First-principles data

* HfO2 on Si(001), O atom (bonded to 3 Hf at 1.95 to 2.78 Å; 2.6 Å from the defect's centre; 7.2 Å into the amorphous HfO2 from the interface) at an O vacancy (charge +2; 5.3 Å into the amorphous HfO2 from the interface) in a stack: PBEsol ΔSCF on HSE06 geometries (remark: atoms' shifts narrowly missed their lab check; one small model of the interface; includes a wider rearrangement of the stack; atoms move off their sites; the defect has rebonded away from its first site) screening part of the defect-induced O 1s core-level shift (same atom, with vs. without the defect) -0.02 eV
* non-crystalline SiO2 with free OH, rearranged, then with added HCl at an areal density of 2.8 nm⁻², recoil ejection of HCl from the surface, kick along the outward normal to the group HCl as a whole, which has no covalent bonds to the surface and whose Cl lies 1.35 Å below the highest atom, 1.45 nm² cell at 0 K: HSE06 on r2SCAN geometries (remark: not checked against measurements; a learned potential made the glass) ΔE for removal of neutral HCl to infinity (all atoms frozen) 0.59 eV
* HfO2(-111) (monoclinic, hydroxylated, 2.3 terminal OH + 2.3 bridging OH + 2.3 H2O per nm²), surface Hf atom (bonded to 6 O, and to N of the adsorbate; 1.9 Å below the adsorbate-free surface's top heavy atom) beside the adsorbed product of the step O-H* + Zr(NMe2)4 → O-Zr(NMe2)3* + HNMe2, coverage 0.76 per nm²: r2SCAN ΔSCF on r2SCAN+rVV10 geometries (remark: its lab check passed, but had no case like this; the product may have lower forms; less sure for a transition metal in a compound) Hf 4f7/2 core-level shift with respect to the substrate line 0.27 eV, initial-state component of the Hf 4f7/2 binding energy shift with respect to the substrate line 0.30 eV, screening component of the substrate-referenced hafnium 4f7/2 binding-energy shift -0.03 eV
* wurtzite GaN in P63mc, Mo on Ga's site, charge +1, spin 1, about C3v symmetry, nucleus: N with 3 Ga at 1.98 Å and 1 Mo at 2.02 Å, 2.02 Å from the atom with the most spin: HSE06 p-orbital spin population in the atom's PAW sphere 0.017 electrons
* CaNiIn4 in No. 63: HSE06 (remark: not checked against measurements) product of bulk resistivity and electron mean free path for current along a, with constant mean free path 12.1 ×10⁻¹⁶ Ω m², ρ₀λ product along b (constant mean free path approximation) 21.6 ×10⁻¹⁶ Ω m², ρλ along the c axis at constant λ 16.7 ×10⁻¹⁶ Ω m², orientation-averaged ρ₀λ figure of merit in the constant-mean-free-path approximation 15.9 ×10⁻¹⁶ Ω m²
* DEZ precursor on the otherwise clean IrO2(110) surface, coverage 0.83 per nm², reacted: split into ZnC2H5 (on Ir and O) and C2H5 (on Ir), 1 Zn-C bond opened: rev-vdW-DF2 (remark: the same calculation in r2SCAN+rVV10 missed its lab check; the thin slab distorts; other products may be lower) ΔE_ads, reactive, from the gas phase (exothermic < 0) -3.51 eV
* the gas-phase dissociative electron attachment e⁻ + Sc(NMe2)2(OH) → Sc(NMe2)2 + OH⁻: CCSD(T)//ωB97X-D3(BJ) (remark: not checked against measurements) 0 K thermochemical threshold energy 3.87 eV
* atomic H adsorbed on Si-terminated TaSi2(10-12) precovered with 13.8 H per nm², 1.53 nm² cell: rev-vdW-DF2 (remark: this method missed its lab check on clean surfaces; the surface itself rearranges) ΔEf (vs. H2(g)) -0.07 eV, change in adsorption energy relative to the clean surface (positive = weaker binding) 0.29 eV
* missing arsenic atom near the interface of In0.5Ga0.5As coherently grown on InP(001), 0.8 Å into the In0.5Ga0.5As from interface 1, at a site bonded to 1 Ga + 3 In: HSE06 (remark: one site in one model; one charge is only metastable; this method missed its lab check) thermodynamic charge transition level ε(+1/-1) referenced to the InP valence band maximum 1.09 eV, depth of the (+1/-1) level below the InP conduction band minimum 0.23 eV, thermodynamic charge transition level ε(0/-1) referenced to the In0.5Ga0.5As valence band maximum 0.57 eV, depth of the (0/-1) level below the In0.5Ga0.5As conduction band minimum -0.05 eV, thermodynamic charge transition level ε(0/-1) referenced to the InP valence band maximum 1.03 eV, depth of the (0/-1) level below the InP conduction band minimum 0.29 eV
* 2H-WS2, V_S–V_W center, 2H polytype, at the measured lattice, charge -2, atom: S with 2 W at 2.34 to 2.38 Å, 2.4 Å from the defect: r²SCAN (remark: the ground state's spin is unsure) ground-state q_Bader(S) -0.66 e, Bader charge difference Δq of S (defective minus pristine crystal) 0.02 e
* GaAlSb2 in P-4m2, interstitial H, an ordered alloy: DD-RSH-CAM (remark: a lower state may be missing; this method missed its lab check) highest thermodynamically stable charge state 1 e, minimum stable charge state -1 e
* (0001)-oriented wurtzite Ga0.67Sc0.33N between shorted (111)-oriented iridium electrodes, 8 cation planes thick, ordered alloy with zigzag chains of the rarer cation, fcc Ir strained to fit the film, abrupt single-domain model: HSE06 band edges on the r2SCAN+rVV10 line-up (remark: this method missed its lab check) electron injection barrier at the electrode from which the polarization points away 2.11 eV, conduction-band offset from the electrode Fermi level (P toward the interface) 2.61 eV, hole barrier Φh at the interface with negative bound polarization charge 2.22 eV, hole barrier Φh at the interface with positive bound polarization charge 1.72 eV
* Al3Ir in No. 194, isolated 0.46 nm thick (10-10) slab, 4 atomic layers, both faces Al-terminated, 300 K, current along [1-210]: PBEsol + non-self-consistent spin-orbit coupling on rescaled r2SCAN geometries (remark: not checked against measurements; partly reconstructed from the ideal cut) Sharvin conductance per unit width 3.09 G₀/nm, Sharvin conductance per unit cross section GSh/A 0.518 ×10¹⁵ S/m², conductance per unit cross section relative to bulk in the ballistic limit 1.94, electrical conductivity normalized to the bulk value for the same constant relaxation time 1.81
* amorphous In-Ga-Zn-O (In:Ga:Zn = 5:1:3), O atom (bonded to 3 In and 1 Zn; 3.71 Å from the defect) at interstitial H (charge -1; as H on metal; nearest metals Zn at 1.7 Å, In at 1.9 Å, In at 2.7 Å, In at 3.3 Å and Ga at 3.3 Å): r²SCAN (remark: such values missed their lab check; a learned potential made the glass; usually not the lowest form at this charge) C_Q(¹⁷O) 1.83 MHz, electric-field-gradient (EFG) asymmetry η 0.52
* a-In-Ga-O (cation ratio In:Ga = 1:2), Ga atom (bonded to 5 O; 3.90 Å from the defect) at an O vacancy holding one H (charge -1; as H on metal; the missing O was bonded to 3 Ga; nearest metals Ga at 1.6 Å, In at 2.2 Å, Ga at 2.3 Å, Ga at 2.9 Å and Ga at 3.4 Å): r²SCAN (remark: such values missed their lab check; a learned potential made the glass; metals trap two of the electrons, and in HSE06 such forms are almost never as stable as charge +1) C_Q(⁷¹Ga) 13.7 MHz, electric-field-gradient (EFG) asymmetry η 0.78
* a-In-Ga-O (cation ratio In:Ga = 2:1), O atom (bonded to 3 In and 1 Ga; 3.33 Å from the defect) at interstitial H (charge -1; as H on metal; nearest metals In at 1.9 Å, In at 2.0 Å, In at 2.3 Å, Ga at 3.2 Å and In at 3.3 Å): r²SCAN (remark: not checked against measurements; a learned potential made the glass; usually not the lowest form at this charge; without the cell's charged background, about 0.2 eV higher per unit of positive charge; with the core hole its sign may differ) initial-state O 1s binding energy relative to the average for oxygen in the defect-free film 0.06 eV, initial-state O 1s core-level binding energy shift relative to the same atom in the defect-free structure -0.33 eV